Simulation summary

| Crystal | Case | Method | Remark | F 1s core-level binding energy (CLBE, Fermi-level reference, aligned to one measured peak) [eV] |
|---|---|---|---|---|
| TiN(111) with a complete NH monolayer at the would-be N positions | F atom (in ClF, which has no bond to the surface; bonded to Cl) of reacted ClF3 (split into ClF2 (on Ti) and F (on Ti)), surface coverage 1.08 nm⁻² | RPBE ΔSCF on r2SCAN+rVV10 geometries | its lab check passed, but had no case like this; an idealized termination; other products may be lower; a charge-transfer final state, so the main line may lie higher | 683.86 |